Formula & Space group & Case & Theory & Remark & Result \\
\hline
monoclinic Ca2RbCl5(001) surface & No. 12 & another cut of the same face & r2SCAN+rVV10 & - & surface energy 0.20 J m-2 \\
tetragonal SnHgLi2Te4 & No. 82 & - & hybrid DFT (HSE06) & - & calculated minimum direct band gap 1.74 eV \\
monoclinic NaSi & No. 15 & - & DFT (r2SCAN) & - & calculated band gap 1.44 eV \\
trigonal Ta3Sc2KO2N3 & No. 156 & - & DFT (r2SCAN) & - & magnetic moment 0.00 μ_B/atom \\
cubic Sn7Co16Fe8B & No. 225 & - & DFT-PBEsol & - & elastic shear modulus 61 GPa; Young's modulus E 165 GPa \\
2H-SnS2 & - & - & r2SCAN+D4 & - & magnetic moment 0.00 μ_B/atom \\
tetragonal Cu2SrSiS4 & No. 121 & - & HSE06+D3 & - & volume 18.9 Å³ per atom \\
monoclinic Ti4CrO11(100) surface & No. 11 & - & r2SCAN+rVV10 & - & semi-local DFT ionization potential (IP) 8.36 eV; CBM depth below vacuum (semi-local functional) 7.14 eV \\
trigonal Ac2O3 & No. 164 & - & hybrid DFT (HSE06) & - & calculated band gap 5.00 eV \\
trigonal IrAl3Te6 & No. 163 & - & r2SCAN+rVV10 & - & volume 37.6 Å³ per atom \\
monoclinic WSeS & No. 6 & - & vdW-DF3-opt2 & - & energy barrier for interlayer sliding 1.87 meV/Å^2 \\
hexagonal Zn2Mg4As2Te3 & No. 194 & - & r2SCAN+rVV10 & - & volumetric mass density 5.08 g/cm^3; cohesive energy of the solid 2.94 eV atom⁻¹ \\
trigonal Pb2TaZr3C3 & No. 156 & - & DFT (r2SCAN) & - & volume 17.3 Å³ per atom \\
CaMgS2 & Pmmn & - & DFT (r2SCAN) & - & volumetric mass density 2.62 g/cm^3; E_hull (compound itself excluded from the hull) 35 meV/atom; cohesive energy of the solid 4.46 eV atom⁻¹ \\
monoclinic Cu2YO4 & No. 15 & - & hybrid DFT (HSE06) & - & calculated minimum direct band gap 2.16 eV; volumetric mass density 6.13 g/cm^3; E_hull (compound itself excluded from the hull) 6 meV/atom \\
Na2CaP2O7 & P-1 & - & DFT (r2SCAN) & - & magnetic moment 0.00 μ_B/atom \\
GaAs(110) surface & - & - & the study of adsorption in HSE06+D4 (starting from r2SCAN's structures) & - & H adsorption energy (HSE06+D4) 0.70 eV \\
rhombohedral ZrBaNaSbO6 & No. 146 & - & DFT (r2SCAN) & - & volume 13.5 Å³ per atom \\
orthorhombic AlCu2Er6(111) surface & No. 71 & - & DFT (r2SCAN) & - & surface energy 1.25 J m-2 \\
orthorhombic CuSb & No. 63 & - & a learned potential, on a structure that the potential relaxed and DFT didn't & - & MLIP-relaxed volume (no DFT relaxation) 19.91 Å³ per atom; MLIP formation energy (MLIP-relaxed structure, no DFT relaxation) 0.092 eV atom⁻¹; energy relative to competing phases from a machine-learning potential, on a geometry optimized with the potential but not with DFT 132 meV/atom \\
tetragonal CdHg3S4 & No. 121 & - & r2SCANh & - & ΔEf -0.39 eV atom⁻¹ \\
K33OF31 & R3m & - & r2SCAN+rVV10 & - & ΔEf -2.86 eV atom⁻¹ \\
tetragonal AlMgTe2I(106) surface & No. 122 & - & r2SCAN+rVV10 & may be polar & surface energy 0.50 J m-2 \\
rhombohedral PtNiTe2 & No. 160 & - & r2SCAN+rVV10 & - & ΔEf -0.24 eV atom⁻¹ \\